TaSi2C3 (space group #156), +2% uniaxial strain along [0001], other dimensions held by DFT-HSE06 (remark: without LO-TO splitting) => ω_max(Γ) 782 1/cm
ordered Sn0.625Si0.375 (space group #38) by DFT-PBEsol => lowest ω_opt(Γ) (< 0 if imaginary) 30.25 1/cm
Cs4Br2IClF4 (space group #38) by DFT-PBEsol => calculated electronic band gap 2.47 eV
NiCuZnAl (space group #35) by PBEsol+DMFT => largest long-lived d-shell local moment in the paramagnetic state 0.044 Bohr magnetons, largest equal-time local magnetic moment of any d shell 0.896 Bohr magnetons, mass enhancement m*/m 1.104
Ni5Al (space group Cmmm), -1.5% uniaxial strain along [001] by DFT-r2SCAN => volume per atom 10.8 Å^3/atom
NbRh5 (space group #65), +1.2% biaxial strain in the (001) plane by PET-OMAD-S (machine-learned potential) (remark: without LO-TO splitting) => ω_max(Γ) 232 1/cm
RuNO2F6 (space group #65) by PBEsol+SOC => net magnetization 0.30 μB per atom
LiBeZrAu (space group #216) by SCAN+rVV10 => calculated smallest valence-to-conduction band gap at the same k-point 1.149 eV